{"compound": "Pt(cyclo[CH2CH2CHCHCH2CHCHCH]) adsorbed on Si-terminated PtSi(011) (axes b < a < c)", "method": "optB88-vdW//rev-vdW-DF2", "remark": "the same calculation in rev-vdW-DF2 missed its lab check", "formation energy relative to Pt(s), CH4(g) and H2(g) [eV]": 6.24}